Simulation summary

crystal, symmetry, system, theory, remark, formation energy [eV per atom], measured
In2Fe9GeC3, "P-3m1, No. 164", -, PBEsol, -, 0.0, -
Sc6AlInN8, P2/m, -, PET-OMat-S (machine-learned potential), -, -1.6, -
TaSi2, I4/mmm, -, PBEsol, doubtful: it includes the strain energy of another functional's geometry, -0.5, "TaSi2 (C40, P6222): formation enthalpy -28 kcal/mol"
ScGaIn2O6, R3, -, LDA, -, -2.4, -
ordered PbS0.8Se0.2, "C2/m, No. 12", -, PET-MAD-S 1.6 (machine-learned potential), -, -0.7, -
Mo2WS6, "Cm, No. 8", -, PET-OMAD-S+D3(BJ) (machine-learned potential), -, -1.1, -
Li2Ga2AlGe, P1, -, PBEsol, -, -0.2, -
MgZnTe2, R3m, -, PW91, doubtful: it includes the strain energy of another functional's geometry, -0.7, -
Sb4SeTe5, C2/m, -, PBE, doubtful: it includes the strain energy of another functional's geometry, -0.1, -
InGaSeTe, R3m, -, SevenNet-0+D3(BJ) (machine-learned potential), -, -0.4, -
KYS2, R-3m, -, r²SCAN+D3(BJ), -, -2.3, -
In3AlP2AsSb, "Pm, No. 6", -, PBEsol, -, -0.2, -
ordered Sc0.25Al0.75N, "Cm, No. 8", -, LDA, doubtful: it includes the strain energy of another functional's geometry, -1.8, -
NbAsO5, P4/nmm, -, PBE, -, -1.9, -
AlGaSbBi, "I2_12_12_1, No. 24", -, PBEsol+D3(BJ), doubtful: it includes the strain energy of another functional's geometry, 0.1, -
Mg2SO, I-42d, -, r2SCAN, doubtful: it includes the strain energy of another functional's geometry, -2.1, -
Ti3SeS2, "Cm, No. 8", -, RPBE, doubtful: it includes the strain energy of another functional's geometry, -1.2, -
BN, "P-6m2, No. 187", "sheet, 1-layer slab", SevenNet-0 (machine-learned potential), doubtful: it includes the strain energy of another functional's geometry, -1.3, -
In3GaP4, R3m, -, PBEsol, -, -0.2, -
InAl4P2As3, R3m, -, PBEsol, -, -0.4, -
InAlO3, "R3c, No. 161", -, LAK, doubtful: it includes the strain energy of another functional's geometry, -2.6, -
Ge3SnSi2N8, "R-3m, No. 166", -, PBE, -, -0.1, -
Sb2Se3, "Pnma, No. 62", "sheet, 1-layer slab", PBE+D3(BJ), -, -0.1, -
Mg2CdZn3O6, R3, -, vdW-DF2, -, -2.1, -